DFT results

alpha-quartz GeO2, F–Si defect pair (F_O–Si_Ge), charge +1, C1 symmetry, atom: the defect's F, with 1 Si, 6 O and 1 Ge as neighbours | r2SCAN | maximum eigenvalue of the atom's 3×3 on-site Hessian block (all other atoms frozen): 33.9 eV/Å² | on-site force constant along the intermediate principal axis (all other atoms fixed): 3.79 eV/Å² | on-site force constant along the softest direction (all other atoms fixed): 3.19 eV/Å²
BN (F-43m), C on N's site next to S on N's site, charge 0, Cs symmetry, atom: the defect's C, with 4 B as neighbours | r2SCAN | maximum eigenvalue of the atom's 3×3 on-site Hessian block (all other atoms frozen): 47.2 eV/Å² | on-site force constant along the intermediate principal axis (all other atoms fixed): 44.4 eV/Å² | on-site force constant along the softest direction (all other atoms fixed): 43.7 eV/Å²
C-type Sc2O3, N–Zr defect pair (N_O–Zr_Sc), charge -2, C1 symmetry, atom: the defect's N, with 3 Sc and 1 Zr as neighbours | r2SCAN | maximum eigenvalue of the atom's 3×3 on-site Hessian block (all other atoms frozen): 20.5 eV/Å² | on-site force constant along the intermediate principal axis (all other atoms fixed): 16.7 eV/Å² | on-site force constant along the softest direction (all other atoms fixed): 11.8 eV/Å²
ferroelectric orthorhombic HfO2, C–Zr defect pair (C_O–Zr_Hf), charge -2, at a 4-fold site of O, C1 symmetry, atom: the defect's C, with 3 Hf and 1 Zr as neighbours | r2SCAN | maximum eigenvalue of the atom's 3×3 on-site Hessian block (all other atoms frozen): 28.8 eV/Å² | on-site force constant along the intermediate principal axis (all other atoms fixed): 21.9 eV/Å² | on-site force constant along the softest direction (all other atoms fixed): 19.4 eV/Å²
bixbyite Y2O3, Zr–H defect pair (Zr_Y–H_i), charge 0, C1 symmetry, atom: the defect's H, with 4 Y and 6 O as neighbours | r2SCAN | maximum eigenvalue of the atom's 3×3 on-site Hessian block (all other atoms frozen): 4.97 eV/Å² | on-site force constant along the intermediate principal axis (all other atoms fixed): 4.46 eV/Å² | on-site force constant along the softest direction (all other atoms fixed): 3.10 eV/Å² | EZP(H) − EZP(D) in the harmonic approximation: 57 meV
ZB GaAs, Cu–N defect pair (Cu_Ga–N_As), charge -2, C3v symmetry, atom: the defect's N, with 3 Ga and 1 Cu as neighbours | r2SCAN | maximum eigenvalue of the atom's 3×3 on-site Hessian block (all other atoms frozen): 13.3 eV/Å² | on-site force constant along the intermediate principal axis (all other atoms fixed): 13.3 eV/Å² | on-site force constant along the softest direction (all other atoms fixed): 7.52 eV/Å²
4H-SiC, Ti–F defect pair (Ti_Si–F_i), 4H polytype, charge +1, nearly C3v symmetry, atom: the defect's F, with 1 C and 1 Ti as neighbours | r2SCAN | maximum eigenvalue of the atom's 3×3 on-site Hessian block (all other atoms frozen): 47.2 eV/Å² | on-site force constant along the intermediate principal axis (all other atoms fixed): 1.65 eV/Å² | on-site force constant along the softest direction (all other atoms fixed): 1.40 eV/Å²
wurtzite ZnO (P63mc, #186), F–Na defect pair (F_O–Na_Zn), charge 0, Cs symmetry, atom: the defect's F, with 3 Zn and 1 Na as neighbours | r2SCAN | maximum eigenvalue of the atom's 3×3 on-site Hessian block (all other atoms frozen): 5.98 eV/Å² | on-site force constant along the intermediate principal axis (all other atoms fixed): 5.49 eV/Å² | on-site force constant along the softest direction (all other atoms fixed): 5.05 eV/Å²
ZB InP, Mg–P defect pair (Mg_In–P_In), charge +1, Cs symmetry, atom: the defect's Mg, with 4 P as neighbours | r2SCAN (remark: further local modes may be missing) | maximum eigenvalue of the atom's 3×3 on-site Hessian block (all other atoms frozen): 7.49 eV/Å² | on-site force constant along the intermediate principal axis (all other atoms fixed): 6.51 eV/Å² | on-site force constant along the softest direction (all other atoms fixed): 4.91 eV/Å²
monoclinic ZrO2 (P21/c), Nb on Zr's site next to Si on Zr's site, charge +1, C1 symmetry, atom: the defect's Si, with 4 O as neighbours | r2SCAN | maximum eigenvalue of the atom's 3×3 on-site Hessian block (all other atoms frozen): 41.3 eV/Å² | on-site force constant along the intermediate principal axis (all other atoms fixed): 38.1 eV/Å² | on-site force constant along the softest direction (all other atoms fixed): 26.6 eV/Å²
alpha-Al2O3, La–Si defect pair (La_Al–Si_Al), charge -1, C1 symmetry, atom: the defect's Si, with 3 O as neighbours | r2SCAN | maximum eigenvalue of the atom's 3×3 on-site Hessian block (all other atoms frozen): 37.0 eV/Å² | on-site force constant along the intermediate principal axis (all other atoms fixed): 32.8 eV/Å² | on-site force constant along the softest direction (all other atoms fixed): 27.0 eV/Å²
zinc-blende CdTe (F-43m), P on Te's site next to a vacancy of Cd, charge -2, C3v symmetry, atom: the defect's P, with 3 Cd as neighbours | r2SCAN | maximum eigenvalue of the atom's 3×3 on-site Hessian block (all other atoms frozen): 9.23 eV/Å² | on-site force constant along the intermediate principal axis (all other atoms fixed): 9.22 eV/Å² | on-site force constant along the softest direction (all other atoms fixed): 1.82 eV/Å²
CuAu-I ordered GaInAs2 (P-4m2, #115), Zn–H defect pair (Zn_Ga–H_i), In and Ga in alternate (001) planes (the real alloy is mostly random), charge 0, Cs symmetry, atom: the defect's H, with 1 As as neighbours | r2SCAN | maximum eigenvalue of the atom's 3×3 on-site Hessian block (all other atoms frozen): 16.2 eV/Å² | on-site force constant along the intermediate principal axis (all other atoms fixed): 0.87 eV/Å² | on-site force constant along the softest direction (all other atoms fixed): 0.60 eV/Å² | EZP(H) − EZP(D) in the harmonic approximation: 54 meV
ZrSiO4 (I41/amd, #141), La–P defect pair (La_Zr–P_Si), charge -2, C1 symmetry, atom: the defect's P, with 3 O and 1 Si as neighbours | r2SCAN | maximum eigenvalue of the atom's 3×3 on-site Hessian block (all other atoms frozen): 62.9 eV/Å² | on-site force constant along the intermediate principal axis (all other atoms fixed): 42.5 eV/Å² | on-site force constant along the softest direction (all other atoms fixed): 38.2 eV/Å²
rutile SnO2 (P42/mnm), Si on Sn's site, charge 0, D2h symmetry, atom: the defect's Si, with 6 O as neighbours | r2SCAN | maximum eigenvalue of the atom's 3×3 on-site Hessian block (all other atoms frozen): 22.5 eV/Å² | on-site force constant along the intermediate principal axis (all other atoms fixed): 17.7 eV/Å² | on-site force constant along the softest direction (all other atoms fixed): 14.0 eV/Å²
2H-WSe2, N–Re defect pair (N_Se–Re_W), 2H polytype, at the measured lattice, charge 0, Cs symmetry, atom: the defect's N, with 2 W and 1 Re as neighbours | r2SCAN | maximum eigenvalue of the atom's 3×3 on-site Hessian block (all other atoms frozen): 16.4 eV/Å² | on-site force constant along the intermediate principal axis (all other atoms fixed): 16.3 eV/Å² | on-site force constant along the softest direction (all other atoms fixed): 15.3 eV/Å²
monoclinic Ga2O3, Be–F defect pair (Be_Ga–F_O), charge 0, at a 4-fold site of Ga and a 3-fold site of O, Cs symmetry, atom: the defect's Be, with 3 O as neighbours | r2SCAN | maximum eigenvalue of the atom's 3×3 on-site Hessian block (all other atoms frozen): 21.4 eV/Å² | on-site force constant along the intermediate principal axis (all other atoms fixed): 17.8 eV/Å² | on-site force constant along the softest direction (all other atoms fixed): 5.44 eV/Å²
α-GaN, F–Li defect pair (F_N–Li_Ga), charge 0, Cs symmetry, atom: the defect's Li, with 3 N and 1 F as neighbours | r2SCAN | maximum eigenvalue of the atom's 3×3 on-site Hessian block (all other atoms frozen): 7.28 eV/Å² | on-site force constant along the intermediate principal axis (all other atoms fixed): 6.81 eV/Å² | on-site force constant along the softest direction (all other atoms fixed): 3.15 eV/Å²